Simulation summary

alpha-quartz SiO2 in P3221, Cd on Si's site, net spin 1 μB at charge -1 and 0 μB at charge -2
functional: DFT-HSE06
remark: such energies were too low in their lab check
vertical emission energy if radiative (electron capture at charge -1): 3.00 eV
vertical photoionization energy (electron release from charge -2): 5.50 eV
vertical emission energy if radiative (hole capture at charge -2): 2.32 eV
vertical photoionization energy (hole release from charge -1): 4.82 eV

β-trisilicon tetranitride in P6₃/m, substitutional S impurity at the N site, nitrogen site having 3 silicon neighbours, mean distance 1.74 Å, excess of spin-up over spin-down worth 0 μB at charge -1 and 1 μB at charge -2, charge -1 relaxed to a metastable form
functional: DD-r²SCAN
remark: it has rearranged away from the named sites; one charge is never the lowest (negative U); such values missed their lab check
vertical emission energy if radiative (electron capture at charge -1): 0.69 eV
vertical photoionization energy (electron release from charge -2): 3.25 eV
vertical emission energy if radiative (hole capture at charge -2): 3.70 eV
vertical photoionization energy (hole release from charge -1): 6.26 eV

elemental silicon, substitutional Zn paired with interstitial Ni, total magnetic moment 2 μB for q = 0 and 1 μB for q = -1
functional: DFT-r2SCAN
remark: the spin is unsure; such energies were too low in their lab check
vertical emission energy if radiative (electron capture at charge 0): 0.17 eV
vertical photoionization energy (electron release from charge -1): 0.32 eV
vertical emission energy if radiative (hole capture at charge -1): 0.45 eV
vertical photoionization energy (hole release from charge 0): 0.60 eV

m-hafnium(IV) oxide, substitutional Se impurity at the O site, at the O site with 3 Hf neighbors (average distance 2.08 Å), spin moment 0 μB in the 0 charge state and 1 μB in the -1 charge state
functional: DFT-r2SCAN
remark: one charge would lose its carrier to a band; the host also self-traps holes; such energies were too low in their lab check
vertical emission energy if radiative (hole capture at charge -1): 3.94 eV

aluminium nitride, substitutional Zn impurity at the Al site, total magnetic moment 2 μB for q = +1 and 1 μB for q = 0
functional: DFT-HSE06
remark: such energies were too low in their lab check
vertical emission energy if radiative (electron capture at charge +1): 4.88 eV
vertical photoionization energy (hole release from charge +1): 0.71 eV

baddeleyite (zirconium(IV) oxide), substitutional Re impurity at the Zr site, total magnetic moment 0 μB for q = +3 and 1 μB for q = +2
functional: DFT-HSE06
remark: such energies were too low in their lab check
vertical emission energy if radiative (electron capture at charge +3): 2.90 eV
vertical photoionization energy (electron release from charge +2): 4.71 eV

gallium mononitride, substitutional Ag impurity at the Ga site, total magnetic moment 3 μB for q = +1 and 2 μB for q = 0
functional: DFT-HSE06
remark: such energies were too low in their lab check
vertical emission energy if radiative (electron capture at charge +1): 2.17 eV
vertical photoionization energy (electron release from charge 0): 2.90 eV
vertical emission energy if radiative (hole capture at charge 0): 0.31 eV
vertical photoionization energy (hole release from charge +1): 1.04 eV

bixbyite In2O3 in Ia-3, Be on In's site, on the In site with 6 O neighbours at a mean 2.19 Å, net spin 1 μB at charge 0 and 0 μB at charge -1
functional: DFT-HSE06
remark: the same atoms are lower as another defect; the host also self-traps holes; such energies were too low in their lab check
vertical emission energy if radiative (hole capture at charge -1): 0.24 eV
vertical photoionization energy (hole release from charge 0): 2.29 eV

hafnium zirconate in Pc, O-site vacancy, 2Hf+2Zr-coordinated O site (mean 2.19 Å), net spin polarization 1 μB in the +1 charge state and 0 μB in the 0 charge state, +1 state taken in its metastable configuration
functional: DD-r²SCAN
remark: such values missed their lab check
vertical emission energy if radiative (electron capture at charge +1): 1.10 eV
vertical photoionization energy (electron release from charge 0): 3.08 eV

HfSiO4 in I41/amd, vacancy of Si, net spin 2 μB at charge 0 and 1 μB at charge -1
functional: DFT-HSE06
remark: the same atoms are lower as another defect; such energies were too low in their lab check
vertical emission energy if radiative (electron capture at charge 0): 3.35 eV
vertical photoionization energy (electron release from charge -1): 6.25 eV
vertical emission energy if radiative (hole capture at charge -1): 0.99 eV
vertical photoionization energy (hole release from charge 0): 3.90 eV

β-Ga2O3 in C2/m, Tc on Ga's site, on the Ga site with 6 O neighbours at a mean 2.00 Å, net spin 2 μB at charge +2 and 3 μB at charge +1
functional: DFT-r2SCAN
remark: such energies were too low in their lab check
vertical emission energy if radiative (electron capture at charge +2): 1.85 eV

4H-carborundum in P6₃mc, carbon divacancy, kk configuration on C sites, total magnetic moment 0 μ_B for q = 0 and 1 μ_B for q = -1
functional: DFT-r2SCAN
remark: such energies were too low in their lab check
vertical emission energy if radiative (electron capture at charge 0): 0.28 eV
vertical photoionization energy (electron release from charge -1): 1.10 eV
vertical emission energy if radiative (hole capture at charge -1): 1.51 eV
vertical photoionization energy (hole release from charge 0): 2.33 eV

indium gallium zinc oxide in P2/m, oxygen divacancy, ordered cations, at the O sites with nearest neighbours 1 Ga + 3 In (d_avg = 2.15 Å) and 1 Ga + 3 In (d_avg = 2.15 Å), spin moment 1 μB in the +3 charge state and 0 μB in the +2 charge state
functional: DFT-r2SCAN
remark: one charge is never the lowest (negative U); such energies were too low in their lab check
vertical emission energy if radiative (electron capture at charge +3): 0.43 eV
vertical photoionization energy (hole release from charge +3): 1.36 eV

sapphire (aluminum(III) oxide), substitutional Cr impurity at the Al site, total magnetic moment 2 μB for q = +1 and 3 μB for q = 0
functional: DD-r²SCAN
remark: such values missed their lab check
vertical emission energy if radiative (electron capture at charge +1): 6.97 eV
vertical photoionization energy (electron release from charge 0): 9.39 eV
vertical emission energy if radiative (hole capture at charge 0): 0.76 eV
vertical photoionization energy (hole release from charge +1): 3.18 eV

hexagonal La2O3 in P-3m1, Mn on La's site, net spin 3 μB at charge +1 and 4 μB at charge 0, in a metastable form at charge 0
functional: DFT-HSE06
remark: one charge is never the lowest (negative U); such energies were too low in their lab check
vertical emission energy if radiative (electron capture at charge +1): 1.91 eV
vertical photoionization energy (electron release from charge 0): 5.03 eV